Calculated properties

[optB88-vdW//rev-vdW-DF2] reaction Mo(CH2CHCH2)Cp(CO)2* → Mo(CH2CCH2)Cp(CO)2* + H* on Mo(321) precovered with 10.8 H per nm², slab cell with a surface area of 1.67 nm² (remark: the same calculation in rev-vdW-DF2 missed its lab check on clean surfaces' barriers; an adsorbate's ring lies on the surface, and has nearly left its metal; the barrier may be too low, as DFT didn't follow the whole path; the top lies below the separated reactants or products): activation barrier from the adsorbed reactant = -0.08 eV
[optB88-vdW//rev-vdW-DF2] the reaction H2O* → OH* + H* on Ir(211) precovered with 1.8 CH2CHCH2 per nm², 1.09 nm² cell (remark: the same calculation in rev-vdW-DF2 missed its lab check on clean surfaces' barriers): activation barrier from the adsorbed reactant = 0.48 eV, reverse activation barrier from the separately adsorbed products = 1.22 eV, energy of the transition state less that on the clean surface, both relative to the gas = -0.01 eV
[RPBE//rev-vdW-DF2] the reaction Ru(CH3)Cp(CO)2* → Ru(CH2)Cp(CO)2* + H* on Ru(0001) precovered with 10.1 H per nm², 1.59 nm² cell (remark: the search may have missed a lower arrangement of the layer): activation barrier from the adsorbed reactant = 0.62 eV, energy of the transition state relative to the gas-phase reactant = 0.57 eV, energy of the transition state less that on the clean surface, both relative to the gas = 0.59 eV
[rev-vdW-DF2] bond scission of adsorbed CCCHCHO that gives CCCHCO* and H* on rhodium (100) (remark: this method missed its lab check): activation barrier from the adsorbed reactant = 0.64 eV
[optB88-vdW//rev-vdW-DF2] the reaction Zr(cyclo[CCHCHCHCH])(CH3)2(Cp)* → Zr(CH3)2(Cp)* + cyclo[CCHCHCHCH]* on Si-terminated ZrSi2(021) (axes c < a < b) (remark: the same calculation in rev-vdW-DF2 missed its lab check; the path may rise further; only an estimate, as no saddle converged): activation barrier from the adsorbed reactant = 1.38 eV
[RPBE//rev-vdW-DF2] reaction Al(Me-amd)Cl₂* → AlCl₂* + Me-amd* on Al-terminated NiAl(100), Me-amd: N,N'-dimethylacetamidinate: activation barrier from the adsorbed reactant = 0.45 eV, energy of the transition state relative to the gas-phase reactant = -1.06 eV
[optB88-vdW//rev-vdW-DF2] reaction Ni(CH2CHCH2)(Cp)* → Ni(CH2CCH2)(Cp)* + H* on Ni-terminated δ-Ni2Si(100) (axes b < a < c) precovered with 3.8 Cl per nm², slab cell with a surface area of 1.05 nm² (remark: the same calculation in rev-vdW-DF2 missed its lab check on clean surfaces' barriers; the layer rearranges into a higher form than its reference, and a lower one may exist): activation barrier from the adsorbed reactant = 1.43 eV, energy of the transition state relative to the gas-phase reactant = -0.87 eV, energy of the transition state less that on the clean surface, both relative to the gas = 0.58 eV
[RPBE//rev-vdW-DF2] CH₂NH* → CHNH* + H* step on the (101) face of Al/Cu-terminated θ-CuAl₂: activation barrier from the adsorbed reactant = 1.14 eV, energy of the transition state relative to the gas-phase reactant = 0.19 eV
[rev-vdW-DF2] SiBr₂I₂* dissociation to SiBrI₂* + Br* over Si-terminated HfSi(210) (lattice constants b < c < a) (remark: this method missed its lab check; an adsorbate has partly split; it probably has a faster way to split): activation barrier from the adsorbed reactant = 0.16 eV
[r2SCAN+rVV10//rev-vdW-DF2] bond scission of adsorbed CH₃NCH₂ that gives CH₂NCH₂* and H* on platinum (111) (remark: the same calculation in rev-vdW-DF2 missed its lab check): activation barrier from the adsorbed reactant = 0.77 eV, energy of the transition state relative to the gas-phase reactant = -1.22 eV
[RPBE//rev-vdW-DF2] the reaction HI* → H* + I* on Ru/Si-terminated CsCl-type RuSi(110) precovered with 5.1 I per nm², 0.97 nm² cell (remark: the reactant is unbound in this method, so this means little): activation barrier from the adsorbed reactant = 0.29 eV
[RPBE//rev-vdW-DF2] reaction Ru(chd)(CO)3* → Ru(chd)(CO)2* + CO* on Al-terminated RuAl(100) precovered with 1.2 chd per nm², 1.61 nm² cell, chd: 1,3-cyclohexadiene (remark: the saddle has no imaginary mode on a rigid slab; DFT didn't follow the whole path; the reactant is unbound in this method, so this means little): activation barrier from the adsorbed reactant = 1.24 eV